| compound | symmetry | case | method | result |
|---|---|---|---|---|
| (110)-oriented Rb2SiF6 surface | No. 225 | thickness t = 8.9 Å | DFT-PBEsol | E_surf 0.18 J m-2 |
| NiCuSn4 | No. 123 | - | SOGGA | N(E) within ~0.4 eV of EF 0.419 states/eV per atom |
| InAlBP3 | No. 31 | - | DFT (r2SCAN) | mean atomic volume 18.7 A^3/atom |
| Cu2HgSiS4 | Pmn21 | Mo substituting for Hg, 1 in 4 | DFT-PBEsol | calculated widest gap in the density of states around EF 0.228 eV; calculated energy gap between occupied and unoccupied states 0.000 eV |
| Ca2Cu4ZnGe3 | No. 115 | neutral germanium on the calcium site, simulation box of 30 atoms | r2SCAN+rVV10 | N(E) within ~0.4 eV of EF 0.372 states/eV per atom |
| (110)-oriented α-Li2O surface | - | thickness t = 14.6 Å | DFT-PBEsol | E_surf 1.02 J m-2 |
| SrSn4 | Cmcm | - | PET-MAD-S 1.6 (machine-learned potential) | formation energy from the elements -0.31 eV/atom |
| (001)-oriented WIr2Al8 surface | No. 71 | thickness t = 16.5 Å | DFT (r2SCAN) | E_surf 1.96 J m-2 |